First-principles data

## Pt(111) (clean surface), reaction Hacac → C5H7O2* + H* (by C-H scission, with further changes of bonds; Hacac = acetylacetone (enol)), A = 1.07 nm² per cell
rev-vdW-DF2//r2SCAN+rVV10 results
remark: not checked against measurements; its electronic state is in doubt; other bonds change too
reaction energy from the separated reactants to the adsorbed products: -1.31 eV

## TiN (100), bare, bis(ethylbenzene)molybdenum adsorbed on a full inhibitor layer of 3-hexyne (bound by hexyne → C6H9* + ½ H2; 2.8 per nm²), less one molecule per cell,, cell footprint 1.78 nm², gas pressure set to 10 Pa
transition-state theory on r2SCAN+rVV10 results
remark: not checked against measurements; a structure isn't fully relaxed; with estimated vibrations
log10 θ_mol,eq (fractional, non-reactive) at 250 °C: -5.3

## interstitial fluorine in amorphous indium gallium oxide (In:Ga = 3:1), site where it relaxes to a fluoride ion in the -1 charge state, F coordinated to Ga (2.06 Å) and In (2.15 Å), Fermi level at the CBM, relative to ½F2
HISS results
remark: a learned potential made the glass; not checked against measurements; one site in one model
ΔE_f (charge -1): -3.16 eV

## cyclo[C(CH2CH3)(SiCl3)CHCHCHCH] adsorbate on the Si-terminated IrSi(011) facet (axes b < a < c)
rev-vdW-DF2 results
ΔE_ZPE upon adsorption: 0 eV
net Bader charge of the adsorbate: -1.14 e
work function change upon adsorption at one adsorbate per 1.57 nm²: -0.07 eV
harmonic ν_max of the adsorbate: 3058 cm⁻¹

## amorphous InGaZnO4 of low density (5.53 g/cm³), Ga atom (neighbours O at 1.80, 1.85 and 1.96 Å; H at 1.56 Å; nearest metal Zn at 2.81 Å; 1.56 Å from the defect) at interstitial H (charge -1; as H on metal; nearest metals Ga at 1.6 Å, In at 2.5 Å, In at 2.5 Å, Zn at 2.6 Å and Ga at 2.6 Å)
r2SCAN ΔSCF results
remark: not checked against measurements; a learned potential made the glass; usually not the lowest form at this charge; without the cell's charged background, about 0.2 eV higher per unit of positive charge
gallium 2p core-level binding energy minus its mean value in the film without defects: -0.43 eV

## gas-phase dissociative electron attachment e⁻ + GeMe2I → GeMeI + CH3⁻
r2SCAN-D4//ωB97X-D3(BJ) results
remark: not checked against measurements
thermochemical threshold E_th(0 K): 1.86 eV

## baddeleyite-type hafnium oxide, N–Nb defect pair (N_i–Nb_Hf), charge +4, C1 symmetry, local vibrational mode: the 2nd highest of 2
HSE06 at r2SCAN's lattice results
remark: its lab check passed, but had no case like this; may lie within the host's longitudinal optical band
harm. freq.: 946 cm⁻¹

## amorphous SiO2 with one OH group to six Si (modelled as Si36O75H6), reaction Si-O + NH3 → Si-NH2 + H-O of one molecule with one Si-O bond, at one 1.64 Å bond picked for a low transition state, with the attacked Si bonded to 4 O, and the leaving O to 2 Si at an angle of 120° to the bond
r2SCAN+rVV10 results
remark: the glass is a bond-switching model
zero-point contribution to the precursor-state energy (referenced to the gas-phase molecule and pristine glass): 0.16 eV
change in zero-point energy from the isolated gas molecule and empty glass to the transition state: 0.07 eV
ZPE(products) − ZPE(free reactant molecule) − ZPE(empty glass): 0.09 eV